A neutral Ti-on-Al antisite (Ti_Al) (next to 10 Al and 2 Ti) in intermetallic TiAl7 (space group Fm-3m, cubic) (32-atom host supercell, Ti-rich regime) was studied in r2SCAN+rVV10 (remark: doubtful: it includes the strain energy of another functional's geometry), where its E_f equals -1.09 eV. intermetallic Rh7In (space group Fm-3m, cubic) was studied in DFT (LDA), where its average DOS within approximately ±0.4 eV of the Fermi level equals 1.122 states/eV per atom. Sr4Pd4Au4As4Bi3Sb (space group I4mm) was studied in HSEsol, where its calculated E_gap equals 0.00 eV. The (010) surface of Hg3SeTe2 (space group Imm2) (20.3 Å film) was studied in DFT (LDA), where its WF equals 5.09 eV. The (100) surface of Rh4Zn3Sb (rhodium zinc antimonide) (space group I4/mmm, tetragonal) (6.5 Å thin film) was studied in DFT (LDA), where its WF equals 4.67 eV. Cd replacing Pd (Cd_Pd) in pyrite-type PdN2 (with 12.5% cadmium) was studied in hybrid DFT (HSE06), where its calculated maximum bandgap in the neighbourhood of the Fermi energy equals 0.201 eV and its calculated electronic gap between occupied and empty levels equals 0.000 eV. Within rev-vdW-DF2, intermetallic SrMg2Rh2 (space group P4/mbm, tetragonal) is found to have an average DOS within approximately ±0.4 eV of the Fermi level of 0.523 states/eV per atom. TiSn2S2Te3Se (space group Cm, monoclinic) was studied in PET-OMat-S (machine-learned potential) (remark: doubtful: it includes the strain energy of another functional's geometry), where its formation energy per atom equals -0.41 eV per atom. Within LDA (VWN), rock-salt CrN(001) surface (space group Fm-3m, cubic) (4.1 Å thin film) (remark: not the ground state; doubtful: it includes the strain energy of another functional's geometry) is found to have an E_surf of 0.97 J/m^2. Ge substituting for O in α-AgGaO2 (space group R-3m) (1 in 14) was studied in SevenNet-0 (machine-learned potential), where its substitution energy E_sub equals 4.30 eV. B substituting for C (site 1 of 2) in ZrTi5C6 (space group C2/m) (1 in 18) was studied in r2SCAN+D3(BJ), where its substitution energy E_sub equals 1.30 eV. P replacing As (P_As) (site 1 of 3) in In8N3As5 (space group Pmm2, orthorhombic) (1 of 10 replaced) was studied in DFT (LDA), where its calculated electronic gap between occupied and empty levels equals 0.000 eV.